Calculations on the transition state of the gas-phase protolysis TaBr2I3 + HI → TaBrI4 + HBr (singlet path) with ωB97X-D3(BJ) yield an absolute frequency of the imaginary mode of 522 cm-1 and a q_Hirshfeld (first reactant fragment) of -0.04 e. With r²SCAN+rVV10, we obtain for the reaction 1/2 Cl2(g) → Cl(surface) on initially bare Rh(100), after adsorbing 7.0 Cl per nm² (1.15 nm² cell) (remark: this method missed its lab check; its electronic state is in doubt; r2SCAN+rVV10's magnetism here may be an artefact) an average ΔE of reaction over the coverage range from zero to the present coverage of -2.47 eV and a mean ΔE_rxn from 3.5 nm⁻² up to this coverage of -2.21 eV. Calculations on GaN(0001), with NH2 on three in four of the top Ga atoms and NH3 on the rest, after adsorbing 7.6 HF per nm² (1.05 nm² cell) with RPBE//r²SCAN+rVV10 (remark: the polar slab has an unscreened field) yield a change in vacuum level on surface modification, aligned to the potential in the slab interior of 0.56 eV. With r²SCAN+rVV10, we obtain for the ligand transfer F* + Zn(CH3)2 → CH3* + ZnF(CH3), which hands CH3 to a top Al atom (originally bonded to 4 F and 2 O) on amorphous AlOF model (cell area 1.39 nm²) (remark: not checked against measurements; one site of one small amorphous model; the starting site has a lower form) an adsorption energy before reaction (negative if bound) of -0.78 eV, a reaction energy at infinite separation of both reactants and products of 1.18 eV, a ΔE from separated reactants to adsorbed products, prior to desorption of -0.60 eV and an energy change on desorption of the gaseous product of 1.78 eV. Calculations on a La–Mg defect pair (La_Hf–Mg_Hf) in ferroelectric orthorhombic hafnium oxide (charge 0, spin 1/2, about C1 symmetry, nucleus: Mg with 7 O at 2.00 to 2.46 Å, part of the defect, 2.46 Å from the atom with the most spin) with DFT-HSE06 (remark: the electron may be partly the host's own; the isotropic part lacks core polarization) yield a ²⁵Mg Fermi contact term a_iso of 0.74 MHz and an anisotropic ²⁵Mg hyperfine coupling constant b (A∥ = a + 2b) of -0.24 MHz. With r²SCAN on HSE06 geometries, we obtain for a Na–Sc defect pair (Na_Sr–Sc_Ti) in tetragonal strontium titanate (space group I4/mcm) (charge -1, spin 1/2, about C1 symmetry, nucleus: O with 1 Ti at 1.88 Å, 1 Sc at 2.06 Å, 1 Na at 2.70 Å and 2 Sr at 2.70 to 2.87 Å, 2.53 Å from the atom with the most spin) (remark: this charge is never the stable one; some of the distortion may be the host's own) an eQV_zz/h at the ¹⁷O nucleus of -2.86 MHz and a net spin within the atom's Voronoi cell of 0.156 electrons. Calculations on La migration by the vacancy mechanism in Ti2AlC (space group P63/mmc) (on Al's site, paired with a vacancy of Al) with DFT-r2SCAN (remark: not checked against measurements) yield a vacancy–solute binding energy, positive for attraction of 0.38 eV. With DFT-PBEsol, we obtain for the band of the Si-O stretch of OH bonded to Hf and Si (2 modes per cell) at the reacting site after the step O-H* + HfCl4 → O-HfCl3* + HCl on OH-terminated Si(111) (one OH per surface Si atom) (simulation cell of 1.2 nm²) (remark: not checked against measurements; an idealized termination; the product may have lower forms) an IR intensity per cell with the field normal to the surface of 24 km/mol. Calculations on 1L SiSe (SnS-type) with a neutral 180° domain wall (supercell of 10 cells with a pair of walls, initialized on a top-metal row) with DFT-PBEsol (remark: not checked against measurements; the wall may be at a saddle, and functionals differ widely) yield a wall width (steepest-slope definition, between rows) of 9.4 Å and a max. polar off-centering between DWs divided by the monodomain value of 0.91. With DFT-r2SCAN, we obtain for an additional beryllium atom in the amorphous Ni50Ta50 matrix (largest interstitial voids as initial sites, relaxed, arithmetic mean over sites) (remark: this method missed its lab check; a learned potential made the glass; single hops understate the barrier to diffusion) an E_m of the easiest single hop of 1.27 eV. With LAK with a full core hole on r²SCAN geometries, we obtain for an O atom (of a hydroxyl; neighbours Ga at 1.95 Å (which has 5 O), Zn at 2.10 Å (4 O), Zn at 2.10 Å (5 O); H at 1.000 Å; 1.0 Å from the defect) at interstitial H (charge +1; as a hydroxyl; nearest metals Ga at 2.4 Å, Zn at 2.5 Å, Zn at 2.5 Å, Ga at 2.7 Å and Ga at 2.8 Å) in a-GaZnO (Ga:Zn = 2:1) (1 eV broadening, energies calibrated against the measured ZnO peak) (remark: such values missed their lab check; a learned potential made the glass) an O K-edge absorption onset at a cross section of 0.25 Mb of 534.27 eV, a spectral centroid E_c of the oxygen K-edge absorption in the range 528 to 548 eV of 539.41 eV and an energy of the sole O K-edge XANES peak of 538.6 eV. With r²SCAN on r²SCAN+rVV10 geometries, we obtain for a Hf atom (in Cl2Hf; bonded to 2 Cl, and to 2 O of the surface) of the adsorbed product of the step O-HfCl3* + H → O-HfCl2* + HCl (earlier: HfCl4 binds at O-H and loses Cl as HCl) on OH-terminated α-cristobalite SiO2(101) bearing 4.9 single Si–OH groups per square nanometer (coverage = 0.61/nm2) (remark: the product may have lower forms) a Bader charge on Hf in the ground state of 1.99 e, a final-state partial charge on Hf from Bader analysis, including the charge of the core hole of 2.21 e, a ground-state spin moment on the hafnium atom of 1.00 μB, a Hf local magnetic moment (spin part, with core hole) of 1.25 μB and an adsorbate Bader electron gain in the core-hole state (overstates charge transfer) of 0.34. With harmonic transition-state theory on optB88-vdW//rev-vdW-DF2, we obtain for the dissociation of MoN(PF3)3* into MoN(PF3)2* and PF3* on Mo/N-terminated β-Mo2N(001) (remark: the same calculation in rev-vdW-DF2 missed its lab check on barriers; the program warned about an electronic state) a log10(k_f/s⁻¹) at 200 °C of 6.8, a log10(k_f/s⁻¹) at 300 °C of 8.1 and a log10(k_f/s⁻¹) at 400 °C of 8.9. With HSE06-D3(BJ) on r²SCAN+rVV10 geometries, we obtain for single O atom on free-standing 1L h-BN with a 5-7-7-5 Stone–Wales defect (as landed from above on the face-asymmetric relaxed defect (upper side defined)) (remark: the atom heals the defect) a theoretical Γ–Γ electronic gap with 72 membrane atoms per supercell of 5.15 eV. With DFT-HSE06, we obtain for vanadium substituting for Ga in α-gallium oxide (remark: this method missed its lab check on levels) an emission linewidth at room temperature for hole capture by the 0 charge state of 0.70 eV. Calculations on Nb on Zr's site next to interstitial F in monoclinic ZrO2 (space group P21/c) (charge -2, spin 1, about C1 symmetry, nucleus: Zr with 7 O at 2.03 to 2.30 Å, 3.39 Å from the atom with the most spin) with DFT-HSE06 (remark: hardly checked against measurements for such a metal; the isotropic part is numerically unsure by about 3 MHz; the isotropic part lacks core polarization) yield a ⁹¹Zr isotropic hyperfine coupling constant of -3.69 MHz. Calculations on interstitial P in zinc-blende InP (space group F-43m) (net spin 1 μB at charge 0 and 0 μB at charge -1) with HISS (remark: from an extrapolated curve; such barriers missed their lab check, and real ones can be far lower) yield a height of the crossing point above the initial-state minimum in the configuration coordinate diagram, hole capture at q = -1 of 2.36 eV. With HSE06 on r²SCAN geometries, we obtain for an H atom (of a hydroxyl; nearest O at 0.974 and 1.98 Å; its O has Ga at 1.92 Å (which has 4 O), Zn at 2.12 Å (4 O), Zn at 2.34 Å (5 O)) at interstitial H (charge -1; as a hydroxyl; nearest metals Zn at 2.5 Å, Ga at 2.5 Å, Zn at 2.6 Å, Zn at 2.7 Å and Zn at 3.0 Å) in a-GaZnO (Ga:Zn = 1:2) (remark: such values missed their lab check, which had only other elements; a learned potential made the glass; metals trap two of the electrons, and in HSE06 such forms are almost never as stable as charge +1; includes a lasting rearrangement of the glass) a C_Q (e²qQ/h) of ²H of 0.269 MHz and an asymmetry parameter of the nuclear quadrupole interaction of 0.05. Calculations on the gas-phase abstraction Rh(EtCp)(CO)2 + Cl → Rh(cyclo[C(CH2CH2)CHCHCHCH])(CO)2 + HCl with transition-state theory with Eckart tunneling on r²SCAN-D4//ωB97X-D3(BJ) (remark: not checked against measurements; the pair may be trapped as a complex) yield a log10(k_∞/cm³ molecule⁻¹ s⁻¹) at 100 °C of -9.4, a log10(k_∞/cm³ molecule⁻¹ s⁻¹) at 200 °C of -9.4, a log10(k_∞/cm³ molecule⁻¹ s⁻¹) at 300 °C of -9.4 and a log10(k_∞/cm³ molecule⁻¹ s⁻¹) at 400 °C of -9.4. Calculations on the etch step (*Ge)2(*GeH)GeH + Br(g) → (*Ge)2(*GeH)Ge• + HBr(g) (Br• taking H) on Ge(100)-(2×1), with one H on each dimer atom (1.28 nm² cell) with r²SCAN+rVV10 (remark: not checked against measurements; the path is probably at a poor site; without the halogen atom's spin-orbit coupling) yield an energy of reaction for infinitely separated reactants and products of -0.84 eV and a reaction energy before product desorption (relative to isolated reactants) of -1.13 eV. Calculations on the reaction Hf* + pyridine(g) → Hf(py)* (py = pyridine) at a top Hf atom (originally bonded to 6 F) on amorphous HfOF2 (1.39 nm² cell) with ωB97M-V//r²SCAN+rVV10 (remark: not checked against measurements; a state may be metastable; one site of one small amorphous model) yield a reaction energy of the ligand's uptake of -1.38 eV. Calculations on a Si-on-C antisite neighboring vanadium substituting for Si in 4H-silicon carbide (space group P63mc) (4H polytype, charge 0, spin 1/2, on the quasi-cubic site of C and the quasi-cubic site of Si, about C1 symmetry, nucleus: V with 4 C at 1.90 to 2.40 Å and 2 Si at 2.28 to 2.61 Å, part of the defect and with the most spin) with PBEsol on HSE06 geometries yield a net spin within the atom's Voronoi cell of 0.788 electrons. Calculations on interstitial B at the coincidence interface of C54 TiSi2(001) with Si-terminated 3C-SiC(111) (one solute atom per 0.59 nm², matched at 3:7 surface cells, rotated by 10.7°, SiC strained by 1.6% and 1%, with a the shortest axis and c the longest) with DFT-r2SCAN (remark: not checked against measurements; an idealized interface, with no sites tried inside the SiC; may depend strongly on the coverage; a lower, rearranged form isn't counted) yield an energy to move a solute from an interstitial site in bulk TiSi2 to the TiSi2 fracture surface (negative if bound) of -0.94 eV. Calculations on an O atom (bonded to 1 In and 2 Ga; 3.59 Å from the defect) at an O vacancy (charge +2; the missing O was bonded to 1 In and 2 Ga; nearest metals Ga at 2.2 Å, Ga at 2.3 Å, In at 2.5 Å, Ga at 2.8 Å and Ga at 3.6 Å) in a-InGaO (In:Ga = 1:1) with HSE06 on r²SCAN geometries (remark: such values missed their lab check; a learned potential made the glass) yield a nuclear quadrupole coupling constant C_Q of ¹⁷O of 5.24 MHz.